{"formula": "Cd2SSe", "sg": "P-4m2", "case": "P-4m2 configuration, 33% heteroatomic pairs", "xc": "PBEsol", "E − E(I212121 ordering) [meV/atom]": 0.698}
{"formula": "AgGaSSe", "sg": "P1", "case": "P1 order with 67% unlike pairs", "xc": "RPBE", "E − E(I212121 ordering) [meV/atom]": -1.201}